When the gas-phase ligand exchange Ti(N(CH3)2)2Cl2 + Si2H6 → TiH(N(CH3)2)Cl2 + CH3N(CH3)SiH2SiH3 is calculated with ωB97M-V//ωB97X-D3(BJ) (remark: not checked against measurements; the saddle lies below the separated products), the activation enthalpy at 298 K relative to the separated reactants on the singlet surface is 49.1 kJ mol⁻¹.